## Pca2_1 ZrO2 (100) slab in vacuum (6 cation layers), polar axis c, with 1 × (O replaced by NH) on each face per 26 Å² cell
r²SCAN+rVV10 results
remark: not checked against measurements
average cation Bader charge in cation layer 1 from the surface (averaged over both surfaces): 2.56 e
average cation Bader charge in cation layer 2 from the surface (averaged over both surfaces): 2.67 e
average cation Bader charge in cation layer 3 from the surface (averaged over both surfaces): 2.68 e

## HCl/Ge(100) at a coverage of 6.3 HCl per nm², starting from the clean p(2×2) buckled-dimer surface, 1.28 nm² cell
r²SCAN+rVV10 results
remark: a rebuilt layer, which a real surface needn't reach
total number of ruptured back bonds in the cell: 4

## bare (0001)-oriented ruthenium surface, C atom (bonded to H and 2 C, and to Ru of the surface; one of 2 alike) of intact adsorbed Mo(C6H6)2, coverage 0.99 per nm²
r²SCAN ΔSCF on r²SCAN+rVV10 geometries results
remark: not checked against measurements; partly dissociated, with a bond stretched by over 18%; at best metastable, as a reacted form is lower
core-level C 1s binding-energy shift (relative to C bonded to H, 2 C and Mo in gaseous Mo(C6H6)2, after adding the adsorbate-free surface's work function): -0.48 eV
initial-state part of the C 1s shift (relative to C bonded to H, 2 C and Mo in gaseous Mo(C6H6)2, after adding the adsorbate-free surface's work function): 2.01 eV
final-state (screening) part of the C 1s shift (relative to C bonded to H, 2 C and Mo in gaseous Mo(C6H6)2, after adding the adsorbate-free surface's work function): -2.49 eV

## CCC on Al-terminated Al3Ti(110)
rev-vdW-DF2 results
Bader charge on the adsorbate (net): -2.99 e
adsorbate-induced work function change, one adsorbate per 1.4 nm²: 0.07 eV
highest unscaled harmonic adsorbate frequency ω_max: 1740 1/cm

## bare amorphous Al2O3, reaction AlCl3(TMEDA)* + 3 H* (on O) → Al vacancy holding 3 H + AlCl3(TMEDA)(g) (TMEDA = tetramethylethylenediamine) at a top Al atom (originally bonded to 3 O), 1.11 nm² cell
ωB97M-V//r²SCAN+rVV10 results
remark: not checked against measurements; a state may be metastable; one patch of a glass that a learned potential made
desorption energy (E_des) of the etch product: 2.29 eV

## AlEt3 adsorbed on Si0.5Ge0.5(100)-(2×1), with one H on each dimer atom, coverage 0.82 per nm², reacted: split into AlC4H10 (on Ge) and C2H5 (on Si), 1 Al-C bond opened
RPBE-D3//r²SCAN+rVV10 results
remark: not checked against measurements; one random arrangement of the alloy; counts from the monomer, though the vapour can be largely dimers; other products may be lower
E_ads for reactive adsorption from the gas phase (negative if exothermic): -0.90 eV

## gaseous Ru(acac)2, name: bis(acetylacetonato)ruthenium
ωB97M-V//ωB97X-D3(BJ) results
positive-ion energy change on relaxing from the neutral's geometry: -0.31 eV
ΔE_relax (anion, neutral geometry → anion geometry): -0.02 eV

## α-ThSi2-type LaSi2 (I41/amd)
r²SCAN + Boltzmann transport results
remark: this method missed its lab check
electron mean free path λ along a at 295 K, from the ρλ product and the phonon-limited resistivity: 6.23 nm
λ_c at 295 K, electron mean free path from (ρλ)_c/ρ_ph,c: 6.39 nm
current-weighted electron mean free path along the a axis at 295 K: 6.95 nm
current-weighted electron mean free path along the c axis at 295 K: 6.89 nm

## clean (10-10)-oriented AlN surface, C atom (in CH3; bonded to 3 H, and to Al of the surface; one of 2 alike) of reacted GaMe3 (split into CH3Ga (on Al and N) and 2 × CH3 (on Al)), coverage 1.08 per nm²
r²SCAN ΔSCF on r²SCAN+rVV10 geometries results
remark: its lab check passed, but had no case like this; other products may be lower
BE(C 1s) relative to E_vac of the surface prior to adsorption (single-line experimental calibration): 287.79 eV

## KRh2As2 (I4/mmm), r2SCAN structure
r²SCAN results
(ρ₀λ)_a, constant mean free path: 17.6 ×10⁻¹⁶ Ω m²
resistivity–mean free path product for transport along c, constant-λ approximation: 147 ×10⁻¹⁶ Ω m²
resistivity times electron mean free path (same λ for all states, from the directional mean of the conductivity): 24.9 ×10⁻¹⁶ Ω m²

## IGZO (P2/m, #10), vacant O site paired with a Sn atom occupying a Ga lattice site, with its cations ordered, on the O site with 2 Ga + 2 Zn neighbours at a mean 1.99 Å, net spin 0 μB at charge +3 and 1 μB at charge +2, in a metastable form at charge +3
DD-r²SCAN results
remark: one charge is never the lowest (negative U); the pair isn't bound at some charges
total mass-weighted distortion ΔQ (+3/+2): 5.35 amu^½ Å
maximum displacement of any atom between the q = +3 and q = +2 geometries: 0.40 Å

## S substituting for Ni at the metastable form of the coincidence interface of Si-terminated NiSi2(111) with O-terminated α-quartz SiO2(0001), most stable site, one solute atom per 0.88 nm², matched at 7:4 surface cells, rotated by 19.1°, SiO2 strained by 2.4% and 2.4%
r²SCAN results
remark: an idealized interface, with no sites tried inside the SiO2; the partner has distorted; the clean interface may be only metastable
shortest S-Si distance from the solute: 2.15 Å
shortest S-Ni distance from the solute: 2.16 Å
shortest S-O distance from the solute: 2.81 Å
q_Bader of the S solute: -1.01 e
S solute Voronoi volume: 18.4 Å3

## [Ge(H3SiO4)(OH)4]⁻ anion in water, trigonal bipyramidal, singlet, ligand bound by 1 O, protonated at O ×3; ligand, in any protonation state: silicate
B3LYP-D4/C-PCM with 12 explicit outer waters results
⟨r(Ge–O_lig)⟩: 1.888 Å
average Ge–OH bond length: 1.842 Å
number of H-bonds donated to outer-shell waters: 4
H-bond count with outer waters (solute as acceptor): 7

## gaseous Mo(EtCp)(NO), name: (ethylcyclopentadienyl)(nitrosyl)molybdenum
ωB97M-V without VV10//ωB97X-D3(BJ) results
remark: not checked against measurements; a ground state's spin is unsure
α_iso (static, electronic): 20.3 Å3

## amorphous SiO2 of low density, reaction Si-O + H2O → Si-OH + H-O of one molecule with one Si-O bond, lowest found in a search over such bonds
PBE0-D3(BJ) on r²SCAN+rVV10 geometries results
remark: the same calculation in r2SCAN+rVV10 missed its lab check on reaction energies; the glass is a bond-switching model
reaction energy ΔE referenced to the isolated molecule and the bare glass, negative if favorable: -0.56 eV

## pristine monoclinic HfO2(-111), reaction Hf(HCOO)* + HCOOH(g) → Hf(HCOO)2* + H* (on O) at a top Hf atom (originally bonded to 6 O), 1.31 nm² cell
ωB97M-V//r²SCAN+rVV10 results
remark: not checked against measurements; a state may be metastable
ligand uptake energy (negative = exothermic): -2.14 eV

## 4H-silicon carbide, Al atom occupying a Si lattice site, in its lowest form at each charge
HSE06 results
remark: not checked against measurements
shift of the defect formation energy on -1.5% hydrostatic volume change, q = -1, Fermi level pinned at the valence band maximum: 82 meV
shift of the defect formation energy on +1.5% hydrostatic volume change, q = -1, Fermi level pinned at the valence band maximum: -81 meV
strain-induced shift in formation energy under -2% in-plane biaxial strain on (001), q = -1, E_F = E_VBM: 119 meV
strain-induced shift in formation energy under +2% in-plane biaxial strain on (001), q = -1, E_F = E_VBM: -294 meV
change in defect formation energy at -1% strain under uniaxial stress along [100] for charge state -1, most favorable orientation, Fermi level at the VBM: -29 meV
change in defect formation energy at +1% strain under uniaxial stress along [100] for charge state -1, most favorable orientation, Fermi level at the VBM: -77 meV

## Cu vacancy in the (331) surface of fcc Cu, ideal cut
r²SCAN results
remark: not checked against measurements
formation energy E_f, bulk reference: 0.30 eV

## single Rh atom on freestanding 1H-MoS2 monolayer with two adjacent S vacancies in the top S layer, where it lands from below
r²SCAN+rVV10 results
remark: this method missed its lab check
height above the mid-plane of the sheet: -2.72 Å

## non-crystalline HfO2 with 6.7 surface OH groups per square nanometer, reaction Ru(EtCp)2 → Ru(EtCp)* + EtCp* (Ru(EtCp)2 = bis(ethylcyclopentadienyl)ruthenium), 1.19 nm² cell
optB88-vdW//r²SCAN+rVV10 results
remark: not checked against measurements; one patch of a glass that a learned potential made
adsorbed-product state energy with respect to the isolated reactants: 1.39 eV

## CH3N(CH3)CCH adsorbed on Al/Ni-terminated NiAl(110)
RPBE//rev-vdW-DF2 results
remark: the same calculation in rev-vdW-DF2 missed its lab check on binding energies
harmonic Gibbs free energy of adsorption at 10 Pa and 200 °C: 0.03 eV
harmonic Gibbs free energy of adsorption at 10 Pa and 300 °C: 0.31 eV
harmonic Gibbs free energy of adsorption at 10 Pa and 400 °C: 0.59 eV

## cubic diamond (carbon), W interstitial defect
r²SCAN results
nearest-neighbor W-C distance (charge state +2): 1.84 Å
nearest-neighbor W-C distance (charge state +1): 1.83 Å
nearest-neighbor W-C distance (charge state 0): 1.76 Å
nearest-neighbor W-C distance (charge state -1): 1.88 Å

## gaseous InCl2(NH3), name: amminedichloroindium
B2GP-PLYP-D3(BJ)//ωB97X-D3(BJ) results
remark: not checked against measurements
vertical ionisation energy (VIE): 8.11 eV
adiabatic IE: 6.98 eV
VEA: 1.92 eV
adiabatic electron affinity: 2.75 eV
vertical detachment energy (VDE) of the anion: 3.52 eV

## transition state of the gas-phase reaction Hf(N(CH3)2)3Cp + cyclo[CH2SiH2CH2SiH2] → Hf(CH2SiH2CH2SiH2N(CH3)2)(N(CH3)2)2Cp, singlet path; second reactant: a molecular model of a carbosilane ring of two Si; surface modeled: a low-k organosilicate
ωB97X-D3(BJ) results
remark: another of the model's groups binds in the highest saddle, which may lie too low
bond-forming Si···N distance: 1.90 Å
Mayer bond order between the bond-forming Si and N atoms: 0.74